Compound & Space group & Case & Functional & Remark & ⁹¹Zr isotropic hyperfine coupling constant [MHz] \\
\hline
monoclinic ZrO2 & P21/c & Ga on Zr's site next to Si on Zr's site, charge 0, spin 1/2, about C1 symmetry, nucleus: Zr with 7 O at 2.04 to 2.36 Å, 2.16 Å from the atom with the most spin & DD-PBE0 on HSE06 geometries & a lower, rearranged state exists; the isotropic part is numerically unsure by about 3 MHz; the isotropic part lacks core polarization & 7.88 \\
HZO & Pc & La$_{Hf}$-W$_{Hf}$ complex, polar orthorhombic phase, Hf and Zr in alternate (001) planes, charge -2, spin 3/2, about C1 symmetry, nucleus: Zr with 7 O at 2.05 to 2.31 Å, 3.46 Å from the atom with the most spin & PBEsol on HSE06 geometries & hardly checked against measurements for such a metal; the isotropic part is numerically unsure by about 3 MHz; the isotropic part lacks core polarization & -6.73 \\